Formula; Space group; Case; Functional; Remark; Result
zirconium trialuminide (Al₃Zr); #221; V_Zr; r²SCAN + transition-state theory with r²SCAN vibrations; this method missed its lab check on diffusion in compounds; log₁₀ of the defect's own diffusivity (cm²/s, not multiplied by defect concentration) at 300 °C -31.3
tetragonal HfO₂ (P42/nmc); -; in-plane lattice fixed to the polar phase's (001) plane at +1% biaxial strain, most stable orientation of this phase; DFT-r2SCAN; the same calculation in r2SCAN+rVV10 missed its lab check; ΔE vs. polar Pca21 film 85.0 meV per formula unit
elementary step Al(C₂H₅)₃Br* + TiBr₃* → Al(C₂H₅)₂Br* + Ti(C₂H₅)Br₃* on the Al-terminated (110) surface of γ-TiAl; -; -; optB88-vdW//rev-vdW-DF2; the same calculation in rev-vdW-DF2 missed its lab check; ΔE‡ from the separately adsorbed reactants 0.29 eV
gas-phase dissociative electron attachment e⁻ + Sn(NHMe)4 → Sn(NHMe)3 + NHMe⁻; -; -; ωB97M-V//ωB97X-D3(BJ); not checked against measurements; thermochemical threshold at 0 K 2.35 eV